DFT results

Hf4ZrN5 in Cm, neutral Hf vacancy (site 1 of 4), 30-atom cell, from the pure elements
functional: PBEsol
energy of formation: 3.35 eV

PbSi₄C₅ in R3m, neutral Si vacancy (site 2 of 4), 30-atom simulation cell, with respect to the elemental phases
functional: PET-MAD-S 1.6 (machine-learned potential)
energy of formation: 0.63 eV

ScInAlN₃ in P3m1, neutral N vacancy (next to 3 Al and 3 In), 24-atom simulation cell, with respect to the elemental phases
functional: PBEsol
energy of formation: 2.63 eV

Pt₄GeSi₃ in Pm, neutral interstitial C, 32-atom simulation cell, with respect to the elemental phases
functional: PBEsol
energy of formation: 3.25 eV

CrSi in P213, neutral H interstitial, 32-atom cell, Si-rich
functional: PBE
remark: doubtful: it includes the strain energy of another functional's geometry
energy of formation: 0.12 eV

Hf6ZrInN8 in I4/mmm, neutral N vacancy (next to 6 Hf), 32-atom cell, from the pure elements
functional: r2SCAN
remark: doubtful: it includes the strain energy of another functional's geometry
energy of formation: 3.62 eV

NbW₂GeSi₅ in Cm, neutral Si vacancy (site 5 of 5), 27-atom simulation cell, with respect to the elemental phases
functional: rev-vdW-DF2
energy of formation: 2.76 eV

Li2FeCl4 in Cmmm, neutral Cl-on-Li antisite, 28-atom cell, from the pure elements
functional: PBE
remark: doubtful: it includes the strain energy of another functional's geometry
energy of formation: 4.03 eV

MoSi2-type Hf2Cu in I4/mmm, neutral Hf-on-Cu antisite, under -0.8% of biaxial strain in the (001) plane, 27-atom cell, Cu-rich
functional: PBEsol
energy of formation: 2.60 eV

MgCu2-type ScAl₂, neutral Al vacancy, supercell of 24 atoms, under scandium-rich conditions
functional: SevenNet-l3i5 (machine-learned potential)
energy of formation: 0.74 eV

Ga₂NAs in P3m1, neutral As vacancy, 36-atom simulation cell, with respect to the elemental phases
functional: r2SCAN
remark: doubtful: it includes the strain energy of another functional's geometry
energy of formation: 1.16 eV

CsCl-type IrAl, neutral Al vacancy, supercell of 32 atoms, under aluminum-rich conditions
functional: optB88-vdW
remark: doubtful: it includes the strain energy of another functional's geometry
energy of formation: 1.62 eV

In3Ga2PAs4 in Cm, neutral As vacancy (next to 3 Ga and 1 In), 30-atom cell, from the pure elements
functional: PBE+D3
remark: doubtful: it includes the strain energy of another functional's geometry
energy of formation: 2.72 eV

V6Ni16Si7 in Fm-3m, neutral Ni-on-Si antisite (site 2 of 2), 29-atom cell, from the pure elements
functional: PET-OMat-S (machine-learned potential)
energy of formation: 2.87 eV

InAs, neutral In vacancy, supercell of 32 atoms, under arsenic-rich conditions
functional: PBEsol
energy of formation: 2.97 eV

WCu in P4/mmm, neutral antisite Cu on the W sublattice, 32-atom supercell at -3% equibiaxial strain parallel to (001), W-rich growth conditions
functional: PBEsol
energy of formation: -0.61 eV

BaSr₂Ti₃O₉ in P4/mmm, neutral Ti vacancy (site 1 of 2), 30-atom simulation cell, with respect to the elemental phases
functional: r2SCAN
remark: doubtful: the cell's symmetry or starting geometry may have kept it from a lower structure
energy of formation: 16.25 eV

TiZrPTe₂, neutral antisite Te on the P sublattice (next to 4 Ti and 2 Zr) in a sheet, 20-atom simulation cell, with respect to the elemental phases
functional: PET-MAD-S 1.6 (machine-learned potential)
energy of formation: 1.52 eV

ZrTi₃Si₈ in Amm2, neutral Si vacancy (next to 2 Si, 4 Ti and 2 Zr), 36-atom simulation cell, with respect to the elemental phases
functional: PBEsol
energy of formation: 1.30 eV

GeSi₅N₈ in Pm, neutral N vacancy (site 3 of 8), 28-atom simulation cell, with respect to the elemental phases
functional: LDA
remark: doubtful: it includes the strain energy of another functional's geometry
energy of formation: 5.24 eV

SnGeO4 in Pnc2, neutral O vacancy (next to 1 Ge and 2 Sn), 24-atom cell, from the pure elements
functional: PBE
energy of formation: 3.52 eV

Pb2SSe in R-3m, neutral Se vacancy, 28-atom cell, from the pure elements
functional: PBE
remark: doubtful
energy of formation: 1.91 eV

Li₃Co₂VO₆ in C2/m, neutral Li vacancy (site 1 of 2), 24-atom simulation cell, with respect to the elemental phases
functional: PBEsol
energy of formation: 2.16 eV

YScAlN₃ in P3m1, neutral N vacancy (next to 3 Sc and 3 Y), 24-atom simulation cell, with respect to the elemental phases
functional: MACE-MPA-0+D3(BJ) (machine-learned potential)
energy of formation: 3.82 eV